DFT results

AgW6Se8 [No. 148] by HSE06 => near-Fermi-level density of states (DOS, window half-width ≈ 0.4 eV) 0.363 states/eV per atom
SeOH2 [No. 29], at a pressure of 4.5 GPa by MACE-MPA-0+D3(BJ) (machine-learned potential) (remark: doubtful: it relaxed to a cell whose proportions differ from the given one's by over 8%) => average volume per atom 11.1 A^3/atom
Al4AgCo3 [No. 123], at a pressure of 3 GPa by r2SCAN => calculated electronic band gap 0.00 eV
hexagonal zirconium monoxide, (0001) biaxial strain, ε = +1% by HSE06 => near-Fermi-level density of states (DOS, window half-width ≈ 0.2 eV) 0.025 states/eV per atom